Computed values

Crystal, Case, Functional, Remark, Segregation energy from an interstitial site in bulk NiSi (negative if bound) (most stable site) [eV]
C interstitial solute at the (111) TB in MnP-type NiSi, 1.14 nm² per solute atom, PBEsol, not checked against measurements, -1.77